Compound & Space group & Theory & Calculated smallest direct gap [eV] \\
\hline
Cs2CoS2F & P-3m1 & SOGGA11 & 0.695 \\